{"compound": "3C-SiC", "space_group": "F-43m", "system": "vanadium on the Si site, q = +1, no scattering by free electrons or holes", "method": "HSE06 (partly with r2SCAN force constants) + T-matrix and Boltzmann transport", "remark": "the same calculation in r2SCAN missed its lab check on dopants that give free carriers; the defect's scattering is probably a little low; may not be converged in the phonon mesh; from a small supercell, whose images affect the defect strongly", "lattice contribution to the thermal conductivity at 300 K with 1 × 10¹⁷ defects per cm³ [W/m·K]": 540, "lattice component of the thermal conductivity at 300 K with 1 × 10¹⁸ defects per cm³ [W/m·K]": 532, "lattice heat conductivity for 1 × 10¹⁹ defects per cubic centimeter at 300 K [W/m·K]": 474, "phonon thermal conductivity at 300 K and a defect density of 1 × 10²⁰ cm⁻³ [W/m·K]": 300, "lattice thermal conductivity κ_L (300 K, 1e21 defects/cm³) [W/m·K]": 135}